DFT results

crystal, space group, system, method, remark, γ_surf [J/m²]
Pd5AuIn6 (001) surface, "P2/m, monoclinic", 7.0 Å thick film, DFT-HSE06, doubtful: it includes the strain energy of another functional's geometry, 0.82
Nb4InC2Se (11-20) surface, "P-6m2, hexagonal", 4.8 Å thick film, DFT-HSE06, doubtful: it includes the strain energy of another functional's geometry, 1.99
BaCo2Ga5 (100) surface, "Immm, orthorhombic", 6.1 Å thick film, MACE-MPA-0 (machine-learned potential), -, 0.90
VCr3, Cmcm, "(001) surface, 8.1 Å film", PET-OMat-S (machine-learned potential), -, 3.09